Calculated properties

Calculations on chalcopyrite CdSiAs$_{2}$ ([001] axis strained uniaxially by -1%) with HSE yield a mean electron mass of 0.09 m_e.

Calculations on double perovskite Sr$_{2}$AlNbO$_{6}$ with GGA-PBEsol yield a mean electron mass of 0.85 m_e.

Calculations on HfZr2S5Te in P1 (+1% biaxial strain in the (001) plane) with r2SCAN+D3(BJ) (remark: doubtful) yield a mean electron mass of 0.69 m_e.

Calculations on HfO$_{2}$ in Pbcn, No. 60 with GLLB-SC yield a mean electron mass of 1.08 m_e.

Calculations on BeCd$_{2}$Te$_{2}$Se in Cm, No. 8 with mBEEF yield a mean electron mass of 0.15 m_e.

With r²SCAN, we obtain for Pb5S2SeTe2 in I4mm (+3% biaxial strain in the (110) plane) a mean electron mass of 0.58 m_e.

Calculations on CCl$_{3}$F$_{3}$Si in C2/m, No. 12 with r2SCAN+D3(BJ) yield a mean electron mass of 2.11 m_e.

Calculations on Al4ZrGeS10 in Amm2 (+1% biaxial strain in the (100) plane) with r²SCAN (remark: doubtful) yield a mean electron mass of 0.89 m_e.